Simulation summary

| compound | space group | system | method | remark | equilibrium Ea for Co-vacancy-assisted diffusion from the ground-state site, Co-rich [eV] | activation energy for Si-vacancy-mediated diffusion at equilibrium under Co-rich conditions, referenced to the most stable site [eV] | activation energy for Co-vacancy-mediated diffusion at equilibrium under Si-rich conditions, referenced to the most stable site [eV] | equilibrium Ea for Si-vacancy-assisted diffusion from the ground-state site, Si-rich [eV] |
|---|---|---|---|---|---|---|---|---|
| CoSi2 | #225 | rhodium impurity atoms dissolved, chemical-potential range limited by precipitation of the pure elements or by vacancies forming spontaneously, without other compounds as competing phases | DFT (r2SCAN) | this method missed its lab check; this route is in doubt | 5.12 | 3.84 | 3.28 | 5.70 |